Calculated properties

Calculations on monoclinic Sr4CdZnP4 (P2_1/m, #11) with DFT (r2SCAN) yield a magnetic moment per atom of 0.0 μB per atom. With DFT (r2SCAN), we obtain for SrHf(BO3)2 (R-3) a rigidity modulus of 50.6 GPa and an E-modulus of 132 GPa. Calculations on monoclinic CuScSeS (C2/m, #12) with DFT (r2SCAN) yield a volume of 20 Å^3/atom. Calculations on rhombohedral LiNbMoO6 (R3, #146) with DFT (r2SCAN) yield a formation energy per atom of -2.4 eV/atom. Calculations on orthorhombic NaCaBi (Pnma, #62) with DFT (r2SCAN) yield a calculated density of 4.92 g/cm³, a formation energy with respect to competing phases of -29 meV per atom and an atomization energy per atom of 2.66 eV/atom. Calculations on tetragonal YbZnGaH (P4/nmm, #129) with phonons alone in PBEsol, at 300 K yield a 300 K mean free path of conduction electrons of 7.3 nm. With DFT (r2SCAN), we obtain for SrAlSi (P-6m2) a calculated density of 3.18 g/cm³, a formation energy with respect to competing phases of -36 meV per atom and an electronic density of states at the Fermi level N(EF) of 0.38 per eV per atom. With hybrid DFT (HSE06), we obtain for orthorhombic Na2Ni3S4 (Fddd, #70) a calculated smallest valence-to-conduction band separation at the same k-point of 2.07 eV.